* ordered W0.75Mo0.25Si2 in P2/m, No. 10, substitutional Ge impurity at the Si site (site 4 of 4), 1 of 16 replaced: DFT-PBE lattice constant a 4.559 Å, lattice constant b 4.572 Å, lattice constant c 7.910 Å, mean distance from the doped site to its 10 nearest neighbours 2.662 Å, change in volume per atom 0.788 %
* Au3Ag2 in Immm, (001) surface, 14.3 Å film: DFT-PBEsol density of states within about 0.2 eV of the Fermi level 0.269 states/eV per atom
* Fe2Th in Fd-3m, No. 227: DFT (LDA) density of states within about 0.4 eV of the Fermi level 1.420 states/eV per atom, spin polarisation near the Fermi level -48.46 %, largest spin moment on one atom 1.732 μB
* bcc In(110) surface, 5.4 Å thick film: DFT (LDA) surface energy 0.5 J/m² [experiment: In (phase not stated): mean surface energy = 0.674 J/m² (high temperature, printed temperature unit doubtful)]
* ScGe2SbS5 in P3m1, No. 156: optB88-vdW (remark: doubtful: it includes the strain energy of another functional's geometry) formation energy -0.9 eV per atom
* SiS2(001) surface in Pa-3, No. 205, 5.7 Å thick film: revPBE (remark: doubtful: the cells may differ in a second way, such as a distortion that only some of them made, so their differences needn't come from the stated change) surface energy -0.7 J/m²
* Al2GaBN4 in Aem2, No. 39: rev-vdW-DF2 (remark: doubtful: it includes the strain energy of another functional's geometry) formation energy -1.1 eV per atom
* GeSiN2S in Cm, No. 8: DFT-PBE density 3.530 g/cm³, mean distance to the nearest neighbour 1.848 Å, lattice constant a 5.692 Å, lattice constant b 10.55 Å, lattice constant c 5.038 Å, β of the conventional cell 90.09 °